DFT results

Within DFT (PBEsol), Ca2PdCuP2 (space group P-6m2) (remark: doubtful) is found to have a resistivity from phonons at 300 K (along c) of 1204 μΩ cm.